{"compound": "Cu₂ZnSiSe₁.₅S₂.₅", "space_group": "Pmn2₁", "system": "random-alloy phase", "method": "r2SCAN", "formation energy [eV/atom]": -0.60}
{"compound": "LaCuₓAl₁₋ₓO₃ (x = 0.125)", "space_group": "R3̄c", "system": "random-alloy phase", "method": "r2SCAN", "formation energy [eV/atom]": -3.44}